Computed values

Task: estimate the transition-state theory on r2SCAN+rVV10 result for the reaction Si2H6(g) → SiH3* + SiH3* (dissociative adsorption; SiH3 goes to the In adatom and SiH3 to the In rest atom) at an adatom and the nearest rest atom (bare In and bare In) on clean In-adatom InN(0001)-(2×2) surface (in-plane supercell area 1.30 nm²) (remark: this method missed its lab check on barriers; a lower path may exist; its electronic state is in doubt).
Answer: base-10 logarithm of the per-site rate (s⁻¹, per free site) of barrier crossing from the gas at 1 Torr and 400 °C -0.7, base-10 logarithm of the per-site rate (s⁻¹, per free site) of barrier crossing from the gas at 1 Torr and 550 °C -0.1 and base-10 logarithm of the per-site rate (s⁻¹, per free site) of barrier crossing from the gas at 1 Torr and 700 °C 0.4

Task: estimate the HSE06 on r2SCAN geometries result for a Zn atom (bonded to 4 O; to 5 O without the defect; 3.90 Å from the defect) at an O vacancy (charge +2; the missing O was bonded to 2 In and 1 Zn; nearest metals In at 2.4 Å, In at 2.4 Å, Zn at 2.7 Å, Zn at 3.0 Å and Zn at 3.4 Å) in amorphous indium zinc oxide with an atomic In:Zn ratio of 1:3 (remark: such values missed their lab check; a learned potential made the glass).
Answer: C_Q(⁶⁷Zn) -15.0 MHz